Calculated properties

CdIn2GeAs4 (space group I-42m) by revPBE0 => calculated widest gap near the Fermi level 0.961 eV, calculated gap between filled and empty levels 0.961 eV
Cs3CdCl5 (space group I4/mcm), Li dopant on a Cd site, 1 in every 4 substituted by r2SCAN+D3(BJ)-ATM (remark: doubtful: it includes the strain energy of another functional's geometry) => substitution energy 0.77 eV
Ca2PtNiN (space group P4/mmm), Pd dopant on a Pt site, 1 in every 6 substituted by r2SCAN => density of states within about 0.4 eV of the Fermi level 0.371 states/eV per atom
KGeTe3(001) surface (space group P-1), t_film = 13.0 Å by HSEsol+SOC => ionization potential 4.08 eV